1. Pt4InP (P4/mmm, no. 123), neutral P antisite on the In site (PIn), cell size N_atoms = 24: TM DOS within ~0.4 eV of EF 0.347 states/eV per atom
2. Sr3Hg2SnGe (C2/c, no. 15): LDA (VWN) DOS within ~0.4 eV of EF 0.606 states/eV per atom
3. pyrite IrO2, H replacing O (HO), on 1 of 16 sublattice sites: HSE06 DOS within ~0.4 eV of EF 0.460 states/eV per atom
4. Nb3Si5C8 (P3m1, no. 156): LDA DOS within ~0.4 eV of EF 0.350 states/eV per atom
5. Zr2TiVN4 (R3m, no. 160): HSE06 DOS within ~0.4 eV of EF 0.364 states/eV per atom
6. W2NCl8 (P-1, no. 2), O replacing N (ON), on 1 of 4 sublattice sites: r²SCAN+rVV10 DOS within ~0.4 eV of EF 0.524 states/eV per atom
7. Cs2TaBr2Cl2I2 (Fmmm): PBEsol (remark: doubtful: a missing or small moment may come from starting with too little spin, or none) DOS within ~0.4 eV of EF 0.749 states/eV per atom
8. RhNi3Al4 (P4/mmm), Mn substituting for Ni (site 1 of 2), 1 in 12: HSE06 DOS within ~0.4 eV of EF 0.337 states/eV per atom